DFT results

- rock-salt InN in Fm-3m, (110) surface, 11.5 Å film: PBE work function 4.5 eV
- AlFe2Cr in Fm-3m, (110) surface plane, slab thickness = 5.9 Å: PBEsol (remark: doubtful) work function 5.0 eV
- EuS in Fm-3m, (001) surface plane, slab thickness = 11.4 Å: PBEsol work function 2.6 eV; vs experiment: EuS (cubic, Fm-3m): work function = 3.3 eV
- rutile HfO2 in P42/mnm, (110) surface plane, slab thickness = 3.5 Å: r²SCAN+rVV10 work function 6.0 eV; vs experiment: HfO2 (phase not stated): work function = 2.82 eV (apparent (Richardson) work function, above 1500 K, thermionic emission)
- SbP in Aem2, freestanding sheet, N = 4 layers: PBE+D3(BJ) (remark: doubtful) work function 3.7 eV
- CrMo3N4 in P-3m1, (10-10) surface plane, slab thickness = 7.4 Å: LDA (remark: doubtful) work function 5.2 eV
- MnFeNi in I4mm, (110) surface, 6.9 Å film: PBEsol (remark: doubtful: the cells may be in different spin or electronic states, so their differences needn't come from the stated change) work function 4.5 eV
- Pd2CoTi3Ge3 in Amm2, (010) surface plane, slab thickness = 22.9 Å: r2SCAN work function 3.9 eV